Calculated properties

compound	system	method	remark	result
the aqueous equilibrium [Ti(PO4)(OH)3(H2O)]²⁻ + H3PO4 ⇌ [Ti(HPO4)2(OH)2(H2O)]²⁻ + H2O	ligand, in any protonation state: phosphate	ωB97M-V/C-PCM//B3LYP-D4 with no outer waters	not checked against measurements, and ωB97M-V/SMD's mean absolute error on binding constants is 9.3 log units	common logarithm of the reaction equilibrium constant at 25 °C 15.9
conversion of [WO(OH)3(H2O)2] to [WO(C2H3O2)(OH)2(H2O)2] in water with uptake of C2H4O2 and release of H2O	ligand, in any protonation state: acetate	r2SCAN-D4/SMD//B3LYP-D4 with no outer waters	not checked against measurements, and ωB97M-V/SMD's mean absolute error on binding constants is 9.3 log units	common logarithm of the reaction equilibrium constant at 25 °C 3.4
uptake of one C2H2O4 molecule by [Mo(OH)4(H2O)2](aq) to produce [Mo(C2O4)(OH)2(H2O)2](aq) with loss of 2 H2O	ligand, in any protonation state: oxalate	ωB97M-V/C-PCM//B3LYP-D4 with no outer waters	not checked against measurements, and ωB97M-V/SMD's mean absolute error on binding constants is 9.3 log units	common logarithm of the reaction equilibrium constant at 25 °C 12.7
complexation reaction [Ge(OH)4] + C6H5NO2 → [Ge(C6H4NO2)(OH)3(H2O)] in water	ligand, in any protonation state: picolinate	ωB97M-V/C-PCM//B3LYP-D4 with no outer waters	not checked against measurements, and ωB97M-V/SMD's mean absolute error on binding constants is 9.3 log units	common logarithm of the reaction equilibrium constant at 25 °C 1.3
[TaO(C3H2O4)(OH)2(H2O)]⁻ + C3H4O4 = [Ta(C3H2O4)(C3H3O4)(OH)3]⁻ + H2O (aqueous)	ligand, in any protonation state: malonate	ωB97M-V/C-PCM//B3LYP-D4 with no outer waters	not checked against measurements, and ωB97M-V/SMD's mean absolute error on binding constants is 9.3 log units	common logarithm of the reaction equilibrium constant at 25 °C 5.0
the aqueous equilibrium [ReO3(OH)(H2O)] + C3H4O4 ⇌ [ReO3(C3H3O4)(H2O)2]	ligand, in any protonation state: malonate	ωB97M-V/SMD//B3LYP-D4 with no outer waters	not checked against measurements, and ωB97M-V/SMD's mean absolute error on binding constants is 9.3 log units	common logarithm of the reaction equilibrium constant at 25 °C -4.1; standard Gibbs energy of reaction (Δ_rG°) at 25 °C 23.5 kJ/mol
conversion of [ReO3(OH)(H2O)] to [ReO3(C4H5O6)(H2O)] in water with uptake of C4H6O6 and release of H2O	ligand, in any protonation state: L-tartrate	PBE0-D3(BJ)/SMD//B3LYP-D4 with no outer waters	not checked against measurements, and ωB97M-V/SMD's mean absolute error on binding constants is 9.3 log units	common logarithm of the reaction equilibrium constant at 25 °C -1.9
[Sb(OH)6]⁻ + C2H5NO2 = [Sb(C2H4NO2)(OH)5]⁻ + H2O (aqueous)	ligand, in any protonation state: glycinate	ωB97M-V/SMD//B3LYP-D4 with 12 explicit outer waters plus a DLPNO-CCSD(T) correction found without them	not checked against measurements, and ωB97M-V/SMD's mean absolute error on binding constants is 2.5 log units	common logarithm of the reaction equilibrium constant at 25 °C -2.7
conversion of [WO2(C2HO4)(C2H2O4)(OH)(H2O)] to [WO2(C2HO4)2(C2H2O4)(H2O)] in water with uptake of C2H2O4 and release of H2O	ligand, in any protonation state: oxalate	PBE0-D3(BJ)/SMD//B3LYP-D4 with 12 explicit outer waters	not checked against measurements, and ωB97M-V/SMD's mean absolute error on binding constants is 2.5 log units; a species may have a lower form	common logarithm of the reaction equilibrium constant at 25 °C -1.6
aqueous equilibrium [Sb(OH)6]⁻ + C3H4O4 ⇌ [Sb(C3H2O4)(OH)4]⁻ + 2 H2O	ligand, in any protonation state: malonate	PBE0-D3(BJ)/SMD//B3LYP-D4 with no outer waters	not checked against measurements, and ωB97M-V/SMD's mean absolute error on binding constants is 9.3 log units	common logarithm of the reaction equilibrium constant at 25 °C 6.7
aqueous-phase reaction [Hf(OH)2(H2O)6]²⁺ + C9H7NO → [Hf(C9H6NO)(OH)(H2O)5]²⁺ + 2 H2O	ligand, in any protonation state: 8-hydroxyquinolinate	LC-ωPBE-D3(BJ)/SMD//B3LYP-D4 with no outer waters	not checked against measurements, and ωB97M-V/SMD's mean absolute error on binding constants is 9.3 log units	common logarithm of the reaction equilibrium constant at 25 °C 8.2
aqueous equilibrium [Sb(OH)6]⁻ + C6H6O2 ⇌ [Sb(C6H4O2)(OH)4]⁻ + 2 H2O	ligand, in any protonation state: catecholate	LC-ωPBE-D3(BJ)/SMD//B3LYP-D4 with no outer waters	not checked against measurements, and ωB97M-V/SMD's mean absolute error on binding constants is 9.3 log units	common logarithm of the reaction equilibrium constant at 25 °C 7.3